With PBEsol, we obtain for a (001) slab of monoclinic hafnium(IV) oxide (slab thickness = 7.9 Å) (remark: doubtful: it includes the strain energy of another functional's geometry) a surface energy of 1.5 J/m2.